compound, symmetry, system, theory, remark, result
La2C2P4ClF, "Pm, No. 6", -, N12, doubtful: the gap is so narrow that the bands may be inverted, hole mass (harmonic mean over directions) 0.456 m_e
Rb2CdGeSe4, I-4, +3% shear strain between [100] and [001], DFT-PBEsol, -, hole mass (harmonic mean over directions) 0.644 m_e; energy relative to the unstrained cell 0.778 meV/atom; shear stress 0.265 GPa
MgZn3STe3, "Amm2, No. 38", +2% axial strain along [100] at fixed cross-section, BLYP, -, hole mass (harmonic mean over directions) 0.377 m_e
SrNb2O6, P-31m, "-2.4% biaxial strain in the (0001) plane, other dimensions held", vdW-DF2, doubtful, hole mass (harmonic mean over directions) 3.617 m_e
Mg2Hf2SnO8, "C2/m, No. 12", -, DFT-HSE06, doubtful, hole mass (harmonic mean over directions) 2.288 m_e
NaC9H7O7, P-1, -, DFT-r2SCAN, doubtful, hole mass (harmonic mean over directions) 2.574 m_e
AgZnGaS3, "Cm, No. 8", biaxially strained by -1% in the (001) plane, DFT (LDA), -, hole mass (harmonic mean over directions) 1.053 m_e
NaLi2Rh3Se6, "R-3, No. 148", -, DFT-PBEsol, doubtful, hole mass (harmonic mean over directions) 1.294 m_e